{"compound": "LiRh4In5", "space_group": "Cmmm", "system": "(511) surface", "method": "r2SCAN+rVV10", "workfunction [eV]": 4.40}
{"compound": "Sc20O19", "space_group": "I4/m, No. 87", "system": "(120) surface plane", "method": "r2SCAN+rVV10", "workfunction [eV]": 2.51}
{"compound": "TiNi2Pt", "space_group": "P4/mmm, No. 123", "system": "(212) surface plane, treated as non-magnetic", "method": "DFT (r2SCAN)", "workfunction [eV]": 4.49}
{"compound": "Ba9Pd6O2", "space_group": "R-3, No. 148", "system": "(0001) surface plane", "method": "DFT (r2SCAN)", "workfunction [eV]": 2.03}